Computed values

Mg2 S1 Se1 (R$\bar{3}$m) was studied in r2SCAN meta-GGA (remark: doubtful: two programs disagree under PBEsol), where its κ$_{ph}$(300 K) perpendicular to the c axis equals 5.512 W m-1 K-1.
Cd2SeS (P3m1) (4 + 4 superlattice) was studied in PET-MAD-S 1.6+D3(BJ) (machine-learned potential), where its κ$_{ph}$(300 K) perpendicular to the c axis equals 5.082 W m-1 K-1.
Within r2SCAN meta-GGA, Al1 Lu1 O6 W1 (P312) (remark: doubtful: two programs disagree under PBEsol) is found to have a κ$_{ph}$(300 K) perpendicular to the c axis of 7.340 W m-1 K-1.
Within r2SCAN meta-GGA, As4 Ga2 Sn1 Zn1 (I$\bar{4}$2m) (remark: doubtful) is found to have a κ$_{ph}$(300 K) perpendicular to the c axis of 21.91 W m-1 K-1.
B2 P1 Sb1 (R3m) was studied in DFT (PBEsol) (remark: doubtful: two programs disagree under PBEsol), where its κ$_{ph}$(300 K) perpendicular to the c axis equals 168.4 W m-1 K-1.
Within DFT (PBEsol), Al2 Ga4 In1 Sb7 (R3m) (remark: doubtful) is found to have a κ$_{ph}$(300 K) perpendicular to the c axis of 14.59 W m-1 K-1 and a κ$_{L}$ along the c axis at room temperature of 9.746 W m-1 K-1.
Cd1 S2 Zn1 (P$\bar{4}$m2) was studied in r2SCAN meta-GGA, where its κ$_{ph}$(300 K) perpendicular to the c axis equals 14.92 W m-1 K-1, its κ$_{L}$ along the c axis at room temperature equals 13.24 W m-1 K-1 and its average κ$_{L}$ at room temperature (isotopically pure) equals 15.35 W m-1 K-1.
Within DFT (PBEsol), Al1 N3 Sc2 (P$\bar{3}$m1) (+2.4% biaxial strain in the (0001) plane) (remark: doubtful: two programs disagree under PBEsol) is found to have a κ$_{ph}$(300 K) perpendicular to the c axis of 14.92 W m-1 K-1.
CaPbTe2 (R-3m) was studied in r2SCAN meta-GGA (remark: doubtful), where its κ$_{ph}$(300 K) perpendicular to the c axis equals 1.444 W m-1 K-1.
Al1 Cu2 Ga1 S4 (I$\bar{4}$2m) was studied in DFT (PBEsol) (remark: doubtful: two programs disagree under PBEsol), where its κ$_{ph}$(300 K) perpendicular to the c axis equals 10.61 W m-1 K-1.
Cd2 Hg1 S1 Te2 (P3m1) was studied in DFT (PBEsol) (remark: doubtful), where its κ$_{ph}$(300 K) perpendicular to the c axis equals 1.714 W m-1 K-1 and its average κ$_{L}$ at room temperature (isotopically pure) equals 1.651 W m-1 K-1.
Zn2SeS (P-4m2) (1 + 1 superlattice) was studied in DFT (PBEsol), where its κ$_{ph}$(300 K) perpendicular to the c axis equals 19.26 W m-1 K-1 and its average κ$_{L}$ at room temperature (isotopically pure) equals 19.42 W m-1 K-1.
C1 Cd1 N2 (R$\bar{3}$m) was studied in r2SCAN meta-GGA (remark: doubtful: two programs disagree under PBEsol), where its κ$_{ph}$(300 K) perpendicular to the c axis equals 6.425 W m-1 K-1.
Within r2SCAN meta-GGA, K1 Sb1 Zn1 (P6$_{3}$/mmc) (remark: doubtful) is found to have a κ$_{ph}$(300 K) perpendicular to the c axis of 4.680 W m-1 K-1.
Within rVV10, Al1 Cu1 Se2 (R3m) (remark: doubtful) is found to have a κ$_{ph}$(300 K) perpendicular to the c axis of 4.351 W m-1 K-1 and a κ$_{L}$ along the c axis at room temperature of 1.899 W m-1 K-1.